We ran LC-ωPBE-D3(BJ)/SMD//B3LYP-D4 with no outer waters on the exchange equilibrium [SiF4(OH)2]^2- + HF <=> [SiF5(OH)]^2- + H2O in aqueous medium (remark: not checked against measurements, and ωB97M-V/SMD's mean absolute error on binding constants is 8.1 log units) and found that its log10 of the equilibrium constant at 25 °C is 11.8. When the CH3 adsorbate layer on the mixed Si–Ti termination of C54 TiSi2(131) (axis convention a < b < c) (periodic surface cell of 1.11 square nanometres) is calculated with rev-vdW-DF2 (remark: not checked against measurements; the surface itself rearranges; at best metastable in rev-vdW-DF2), the mean adsorption energy per adsorbate (negative if bound) (11.8 per nm²) is -1.64 eV. We ran PBE0-D3(BJ)//ωB97X-D3(BJ) on the gas-phase dissociative ionization e⁻ + Fe(CO)4(NCMe) → Fe(CO)4 + MeCN⁺ + 2 e⁻ (NCMe: acetonitrile) (remark: not checked against measurements; the double hybrid and the other functionals disagree; a ground state's spin is unsure) and found that its thermochemical threshold energy at 0 K is 12.72 eV. When the Co_Sc defect in monoclinic scandium aluminum nitride (ScAl7N8) (Cm, no. 8) (ordered phase of the alloy) is calculated with DD-RSH-CAM (remark: less sure for a partly filled d or f shell; the carriers may be the host's own; a charge may not be stable; this method missed its lab check), the transition level above valence band (+3/+1) is 0.32 eV and the transition level below conduction band (+3/+1) is 5.69 eV. When the gas-phase dissociative electron attachment e⁻ + C5F10O → CF3CFC(O)CF3⁻ + CF3 (parent molecule: perfluoro(3-methyl-2-butanone)) is calculated with r²SCAN-D4//ωB97X-D3(BJ) (remark: not checked against measurements), the thermochemical threshold energy at 0 K is -0.14 eV. When a free pair of neutral beryllium and zirconium atoms (lowest-energy state found, with respect to the isolated atoms) is calculated with scalar-relativistic MP2 (remark: not checked against measurements), the interaction energy (0.35 Å apart) is 995.7 eV, the interaction energy (0.4 Å apart) is 708.6 eV, the interaction energy (0.45 Å apart) is 514.1 eV, the interaction energy (0.5 Å apart) is 381.0 eV, the interaction energy (0.6 Å apart) is 222.4 eV and the interaction energy (0.7 Å apart) is 137.6 eV. We ran HSE06-D3(BJ)//r²SCAN+rVV10 on the etch step (*O)Si(OH)3 + H2O(g) → *OH + Si(OH)4(g) (H2O breaking the last Si-O back bond, with a neighbouring group of the surface as the proton's relay; once the site has reacted with 1 H2O) on hydroxylated α-quartz SiO2(0001) (9.7 geminal silanols/nm²) (lateral cell size: 1.44 nm²) and found that its lowest unoccupied level of the slab (after the step, with any gaseous product gone, relative to vacuum) is -1.65 eV. We ran CCSD(T)//ωB97X-D3(BJ) on electron-impact ion-pair formation from gas-phase CrO2F2 giving CrO2F⁺ and F⁻ (remark: not checked against measurements; some of this molecule's thresholds have a large triples correction) and found that its thermochemical threshold energy at 0 K is 11.92 eV.